Task: estimate the r²SCAN result for the Fe_Co defect (site 1 of 2) in Sc5Co4Ni (P4/mmm) (1/16 substitution).
Answer: lattice parameter a 3.142 Å, lattice parameter c 15.76 Å, average distance from the dopant site to its 8 nearest neighbors 2.743 Å and volume change per atom 0.398 %

Q: What does r2SCAN+rVV10+SOC give for the Ta_Ca defect (4-fold site) in Ca5Pd2 (P-1) (1/20 substitution) (remark: doubtful: it includes the strain energy of another functional's geometry)?
A: The ΔE_sub is 2.3 eV.

Task: estimate the HSE result for the Ni_Cu defect (9-fold site) in KCu3Se2 (C2/m) (1/18 substitution).
Answer: theoretical maximum bandgap in the neighbourhood of the Fermi energy 1.038 eV, theoretical energy gap between occupied and unoccupied states 1.038 eV, net μ_spin per cell 1 μ_B and largest local spin magnetic moment μ_spin 0.903 μ_B

Task: estimate the optPBE-vdW result for a (11-20)-oriented SrAgIn2 surface (R-3m) (d_slab = 7.0 Å).
Answer: work function φ 3.7 eV

Q: What does GGA-PBEsol give for Hf3ZrBi2As2 (P3m1)?
A: The near-Fermi-level density of states (DOS, window half-width ≈ 0.4 eV) is 0.300 states/eV per atom.

Task: estimate the GGA-PBEsol result for Mg2Zr5ScRu4 (I4/mmm).
Answer: mean atomic volume 18 Å³/atom

Task: estimate the r²SCAN result for the La_Zr defect in ZrW2O8 (Pmn2_1) (1/4 substitution).
Answer: ΔE_sub 3.0 eV

Q: What does HSE give for Na4AgI5 (R-3m)?
A: The formation energy from the elements is -1.3 eV per atom.

Task: estimate the PBEsol+D3 result for the Sb_P defect in LaPS (Pnma) (1/8 substitution) (remark: doubtful: it includes the strain energy of another functional's geometry).
Answer: ΔE_sub 0.6 eV

Q: What does r2SCAN+SOC give for the Pd_Cu defect (site 1 of 3) in Zr2NiCu3Si4 (P-4m2) (1/12 substitution) (remark: doubtful: it includes the strain energy of another functional's geometry)?
A: The ΔE_sub is -0.5 eV.

Q: What does LDA give for a (100) surface slab of Sc6CN2 (around 14 Å in thickness, indices relative to the ordered structure's axes)?
A: The near-Fermi-level density of states (DOS, window half-width ≈ 0.2 eV) is 0.737 states/eV per atom.

Q: What does HSE give for AuCu5Sn4 (P1)?
A: The near-Fermi-level density of states (DOS, window half-width ≈ 0.4 eV) is 0.256 states/eV per atom.

Q: What does LDA give for a (100)-oriented Ga2Al5N7 surface (C2/m) (d_slab = 9.1 Å) (remark: doubtful: the cells may differ in a second way, such as a distortion that only some of them made, so their differences needn't come from the stated change)?
A: The electron affinity χ is 3.2 eV.

Q: What does GGA-PBEsol give for the As_S defect (site 4 of 4) in In3GaS4Te2 (Cm) (1/12 substitution)?
A: The near-Fermi-level density of states (DOS, window half-width ≈ 0.4 eV) is 0.149 states/eV per atom.

Task: estimate the r²SCAN result for the (110) surface of Zr8N3O2 (C2/m) (16.5 Å film).
Answer: average distance from each atom to its closest neighbor 2.231 Å, film thickness (nucleus to nucleus) 14.87 Å and shortest interatomic distance 2.140 Å

Q: What does PBEsol+DMFT give for a neutral Ni-on-Ga antisite (12-fold site) in YNi4Ga6 (P-6m2) (33-atom cell)?
A: The largest lasting magnetic moment of any d shell in the paramagnetic regime is 0.112 μ_B and the largest equal-time local magnetic moment of any d shell is 1.020 μ_B.

Q: What does r²SCAN give for a (010)-oriented Ba5Ca surface (Amm2) (d_slab = 8.5 Å) (remark: doubtful: the cells may differ in a second way, such as a distortion that only some of them made, so their differences needn't come from the stated change)?
A: The near-Fermi-level density of states (DOS, window half-width ≈ 0.2 eV) is 1.587 states/eV per atom.

Task: estimate the r²SCAN result for the (101) surface of Zr2Ni2Ag (P4/mbm) (8.9 Å film).
Answer: average distance from each atom to its closest neighbor 2.555 Å, film thickness (nucleus to nucleus) 8.005 Å and shortest interatomic distance 2.448 Å

Q: What does PBEsol+DMFT give for the S_Se defect (next to 3 Li, 2 Mn and 1 Sc) in Li2ScMnSe4 (P2/m) (1/16 substitution)?
A: The largest lasting magnetic moment of any d shell in the paramagnetic regime is 4.039 μ_B and the largest equal-time local magnetic moment of any d shell is 4.144 μ_B.

Task: estimate the GGA-PBEsol result for Mo3IrPt2 (P2/m).
Answer: formation energy from the elements -0.4 eV per atom

Task: estimate the r²SCAN result for Hf6CN5 (Cmmm).
Answer: theoretical E_gap 0.0 eV

Q: What does HSE give for the (100) surface of AuAg2Sn (I-4m2) (4.3 Å film) (remark: doubtful)?
A: The work function φ is 4.2 eV.

Q: What does HSE give for C40 CrSi2 (P6_222)?
A: The theoretical maximum bandgap in the neighbourhood of the Fermi energy is 1.409 eV and the theoretical energy gap between occupied and unoccupied states is 1.409 eV.
In experiments on CrSi2 (P6222), the band gap is 0.3 eV (300 K).

Task: estimate the r2SCAN+D3(BJ) result for the Si_Bi defect (next to 3 S and 3 Te) in Bi3Sb3S4Te5 (P1) (1/6 substitution) (remark: doubtful).
Answer: ΔE_sub 0.4 eV